| formula | symmetry | system | method | remark | ΔHf [eV/atom] |
|---|---|---|---|---|---|
| ScBiS3 | #2 | - | DFT-PBEsol | - | -1.12 |
| TlHgNO3Cl2 | #194 | - | LAK | doubtful: it includes the strain energy of another functional's geometry | -0.72 |
| ordered CdSe0.5S0.25Te0.25 | #1 | P1 chemical order, 80% hetero-pairs | SCAN | doubtful: it includes the strain energy of another functional's geometry | -0.64 |
| ordered CdSe0.5Te0.5 | #59 | - | WC | doubtful: it includes the strain energy of another functional's geometry | -0.35 |